Crystal; Space group; Functional; Result
tetragonal O6SbSr2V; P4/mmm; PBE; formation energy from the elements -2.27 eV per atom
Pt6HgSn; R-3m; PBEsol; volume 16.3 Å^3/atom